formula & space group & system & method & result \\
\hline
SrLa2O4 & Cmcm & - & GGA-PBEsol & theoretical widest gap in the density of states around E$_F$ 2.595 eV; theoretical HOMO-LUMO gap 2.595 eV \\
rhombohedral HfNb$_4$MoN$_6$ & R3 & - & GGA-PBEsol & electronic density of states near the Fermi level (within about 0.4 eV) 0.215 states/eV per atom \\
tetragonal Sc$_4$CoNi$_3$ & P4/mmm & Fe on the Ni site (site 2 of 2), 1/12 substitution & GGA-PBEsol & electronic density of states near the Fermi level (within about 0.4 eV) 0.656 states/eV per atom; spin polarization ratio near the Fermi energy 2.26 %; highest spin moment of any atom 0.436 Bohr magnetons \\
tetragonal Zr$_5$BN$_4$ & I4/m & Ti on the Zr site (next to 1 B and 5 N), 1/15 substitution & optB88-vdW & electronic density of states near the Fermi level (within about 0.4 eV) 0.297 states/eV per atom \\
triclinic LaAu$_9$Zn$_3$ & P$\bar{1}$ & neutral Au vacancy (12-fold site), supercell of 26 atoms & SOGGA & electronic density of states near the Fermi level (within about 0.4 eV) 0.351 states/eV per atom \\
SnCuLa₃Se₇ & P6₃, #173 & - & DD-r2SCANH & theoretical widest gap in the density of states around E$_F$ 2.356 eV; theoretical HOMO-LUMO gap 2.356 eV \\
monoclinic Ca$_2$LaCu$_4$Ga$_2$(110) & C2/m & 7.8 Å thick layer & r²SCAN & electronic density of states near the Fermi level (within about 0.2 eV) 0.622 states/eV per atom \\
monoclinic Ca$_6$S$_5$ & C2/m & - & GGA-PBEsol & ΔE$_f$ -2.0 eV atom⁻¹ \\